Computed values

## gaseous ZnMe(SiH3), name: methyl(silyl)zinc
ωB97M-V//ωB97X-D3(BJ) results
remark: the ion is at best metastable
zinc 4s content of the orbital containing the added electron in the relaxed negative ion: 30 %
silicon 3p content of the orbital containing the added electron in the relaxed negative ion: 11 %
carbon 2p content of the orbital containing the added electron in the relaxed negative ion: 6 %
hydrogen 1s content of the orbital containing the added electron in the relaxed negative ion: 5 %
silicon 3s content of the orbital containing the added electron in the relaxed negative ion: 5 %
fraction of the excess-electron orbital not spanned by the occupied free-atom shells at the anion equilibrium geometry: 40 %

## gaseous Zn(OH)(dmap), name: (1-dimethylamino-2-propoxo)(hydroxo)zinc
ωB97M-V//ωB97X-D3(BJ) results
remark: the ion is at best metastable
zinc 4s content of the orbital containing the added electron in the relaxed negative ion: 50 %
oxygen 2p content of the orbital containing the added electron in the relaxed negative ion: 12 %
fraction of the excess-electron orbital not spanned by the occupied free-atom shells at the anion equilibrium geometry: 29 %
excess-electron orbital RMS radius (optimised anion): 2.2 Å

## gaseous ZnH(NiPr2), name: (diisopropylamido)hydridozinc
ωB97M-V//ωB97X-D3(BJ) results
remark: the ion is at best metastable
zinc 4s content of the orbital containing the added electron in the relaxed negative ion: 36 %
hydrogen 1s content of the orbital containing the added electron in the relaxed negative ion: 18 %
nitrogen 2p content of the orbital containing the added electron in the relaxed negative ion: 5 %
fraction of the excess-electron orbital not spanned by the occupied free-atom shells at the anion equilibrium geometry: 36 %
excess-electron orbital RMS radius (optimised anion): 2.3 Å

## gaseous ZnMe(OiPr), name: isopropoxo(methyl)zinc
ωB97M-V//ωB97X-D3(BJ) results
remark: the ion is at best metastable
zinc 4s content of the orbital containing the added electron in the relaxed negative ion: 45 %
carbon 2p content of the orbital containing the added electron in the relaxed negative ion: 12 %
carbon 2s content of the orbital containing the added electron in the relaxed negative ion: 5 %
fraction of the excess-electron orbital not spanned by the occupied free-atom shells at the anion equilibrium geometry: 32 %
excess-electron orbital RMS radius (optimised anion): 2.4 Å

## gaseous ZnCl(NSi2H6), name: chloro(disilylamido)zinc
ωB97M-V//ωB97X-D3(BJ) results
zinc 4s content of the orbital containing the added electron in the relaxed negative ion: 56 %
chlorine 3p content of the orbital containing the added electron in the relaxed negative ion: 10 %
nitrogen 2p content of the orbital containing the added electron in the relaxed negative ion: 7 %
fraction of the excess-electron orbital not spanned by the occupied free-atom shells at the anion equilibrium geometry: 18 %
excess-electron orbital RMS radius (optimised anion): 2.0 Å

## gaseous ZnEt(NEtMe), name: ethyl(ethylmethylamido)zinc
ωB97M-V//ωB97X-D3(BJ) results
remark: the ion is at best metastable
zinc 4s content of the orbital containing the added electron in the relaxed negative ion: 35 %
carbon 2p content of the orbital containing the added electron in the relaxed negative ion: 9 %
carbon 2s content of the orbital containing the added electron in the relaxed negative ion: 5 %
fraction of the excess-electron orbital not spanned by the occupied free-atom shells at the anion equilibrium geometry: 43 %
excess-electron orbital RMS radius (optimised anion): 2.6 Å

## gaseous ZnCl2(PMe3), name: dichloro(trimethylphosphine)zinc
ωB97M-V//ωB97X-D3(BJ) results
zinc 4s content of the orbital containing the added electron in the relaxed negative ion: 52 %
chlorine 3p content of the orbital containing the added electron in the relaxed negative ion: 13 %
phosphorus 3p content of the orbital containing the added electron in the relaxed negative ion: 5 %
fraction of the excess-electron orbital not spanned by the occupied free-atom shells at the anion equilibrium geometry: 22 %
excess-electron orbital RMS radius (optimised anion): 2.2 Å

## gaseous ZnEt(OSiMe3), name: ethyl(trimethylsiloxo)zinc
ωB97M-V//ωB97X-D3(BJ) results
remark: the ion is at best metastable
zinc 4s content of the orbital containing the added electron in the relaxed negative ion: 44 %
carbon 2p content of the orbital containing the added electron in the relaxed negative ion: 13 %
carbon 2s content of the orbital containing the added electron in the relaxed negative ion: 5 %
oxygen 2p content of the orbital containing the added electron in the relaxed negative ion: 4 %
fraction of the excess-electron orbital not spanned by the occupied free-atom shells at the anion equilibrium geometry: 29 %
excess-electron orbital RMS radius (optimised anion): 2.4 Å

## gaseous ZnMe(CH2Ph), name: (benzyl)(methyl)zinc
ωB97M-V//ωB97X-D3(BJ) results
remark: the ion is at best metastable
zinc 4s content of the orbital containing the added electron in the relaxed negative ion: 34 %
carbon 2p content of the orbital containing the added electron in the relaxed negative ion: 18 %
carbon 2s content of the orbital containing the added electron in the relaxed negative ion: 6 %
fraction of the excess-electron orbital not spanned by the occupied free-atom shells at the anion equilibrium geometry: 39 %
excess-electron orbital RMS radius (optimised anion): 2.9 Å

## gaseous ZnMe(GeH3), name: (germyl)(methyl)zinc
ωB97M-V//ωB97X-D3(BJ) results
zinc 4s content of the orbital containing the added electron in the relaxed negative ion: 35 %
germanium 4p content of the orbital containing the added electron in the relaxed negative ion: 8 %
carbon 2p content of the orbital containing the added electron in the relaxed negative ion: 7 %
germanium 4s content of the orbital containing the added electron in the relaxed negative ion: 6 %
hydrogen 1s content of the orbital containing the added electron in the relaxed negative ion: 5 %
fraction of the excess-electron orbital not spanned by the occupied free-atom shells at the anion equilibrium geometry: 36 %

## gaseous ZnMe(OtBu), name: (tert-butoxo)(methyl)zinc
ωB97M-V//ωB97X-D3(BJ) results
remark: the ion is at best metastable
zinc 4s content of the orbital containing the added electron in the relaxed negative ion: 44 %
carbon 2p content of the orbital containing the added electron in the relaxed negative ion: 11 %
carbon 2s content of the orbital containing the added electron in the relaxed negative ion: 5 %
fraction of the excess-electron orbital not spanned by the occupied free-atom shells at the anion equilibrium geometry: 34 %
excess-electron orbital RMS radius (optimised anion): 2.5 Å

## gaseous ZnF, name: zinc monofluoride
ωB97M-V//ωB97X-D3(BJ) results
zinc 4s content of the orbital containing the added electron in the relaxed negative ion: 77 %
fluorine 2p content of the orbital containing the added electron in the relaxed negative ion: 12 %
fraction of the excess-electron orbital not spanned by the occupied free-atom shells at the anion equilibrium geometry: 9 %
excess-electron orbital RMS radius (optimised anion): 1.9 Å